First-principles data

1. HCHO on Ru(0001): rev-vdW-DF2 (remark: this method missed its lab check on binding energies) harmonic Gibbs free energy of adsorption at 10 Pa and 200 °C -0.10 eV, harmonic Gibbs free energy of adsorption at 10 Pa and 300 °C 0.16 eV, harmonic Gibbs free energy of adsorption at 10 Pa and 400 °C 0.42 eV
2. CH4 adsorbed on Rh(211): r²SCAN+rVV10//rev-vdW-DF2 (remark: the same calculation in rev-vdW-DF2 missed its lab check on binding energies; the slab's lower magnetic state isn't used) harmonic Gibbs free energy of adsorption at 10 Pa and 200 °C 0.52 eV, harmonic Gibbs free energy of adsorption at 10 Pa and 300 °C 0.70 eV, harmonic Gibbs free energy of adsorption at 10 Pa and 400 °C 0.87 eV
3. BHF2 adsorbed on Mo(321): rev-vdW-DF2 (remark: this method missed its lab check on binding energies) harmonic Gibbs free energy of adsorption at 10 Pa and 200 °C 0.01 eV, harmonic Gibbs free energy of adsorption at 10 Pa and 300 °C 0.26 eV, harmonic Gibbs free energy of adsorption at 10 Pa and 400 °C 0.51 eV
4. Al(CH3CH(CH2)CH3)2Cl on Al-terminated RuAl(100): optB88-vdW//rev-vdW-DF2 (remark: the same calculation in rev-vdW-DF2 missed its lab check on binding energies) harmonic Gibbs free energy of adsorption at 10 Pa and 200 °C -0.65 eV, harmonic Gibbs free energy of adsorption at 10 Pa and 300 °C -0.34 eV, harmonic Gibbs free energy of adsorption at 10 Pa and 400 °C -0.04 eV
5. CH2CCHCCH/NiAl(110) with mixed Al/Ni termination: optB88-vdW//rev-vdW-DF2 (remark: the same calculation in rev-vdW-DF2 missed its lab check on binding energies) harmonic Gibbs free energy of adsorption at 10 Pa and 200 °C -1.25 eV, harmonic Gibbs free energy of adsorption at 10 Pa and 300 °C -0.93 eV, harmonic Gibbs free energy of adsorption at 10 Pa and 400 °C -0.61 eV
6. SiHCl3 on Si-terminated CoSi2(111): rev-vdW-DF2 (remark: this method missed its lab check on binding energies) harmonic Gibbs free energy of adsorption at 10 Pa and 200 °C 0.80 eV, harmonic Gibbs free energy of adsorption at 10 Pa and 300 °C 1.03 eV, harmonic Gibbs free energy of adsorption at 10 Pa and 400 °C 1.26 eV
7. SiH2Br2 adsorbed on C54-TiSi2(111) with Si termination: r²SCAN+rVV10//rev-vdW-DF2 (remark: the same calculation in rev-vdW-DF2 missed its lab check on binding energies; some starts fell apart, so it may be short-lived) harmonic Gibbs free energy of adsorption at 10 Pa and 200 °C 0.64 eV, harmonic Gibbs free energy of adsorption at 10 Pa and 300 °C 0.90 eV, harmonic Gibbs free energy of adsorption at 10 Pa and 400 °C 1.15 eV
8. H2O on Si-terminated h-MoSi2(10-11): r²SCAN+rVV10//rev-vdW-DF2 (remark: the same calculation in rev-vdW-DF2 missed its lab check on binding energies) harmonic Gibbs free energy of adsorption at 10 Pa and 200 °C 0.60 eV, harmonic Gibbs free energy of adsorption at 10 Pa and 300 °C 0.82 eV, harmonic Gibbs free energy of adsorption at 10 Pa and 400 °C 1.04 eV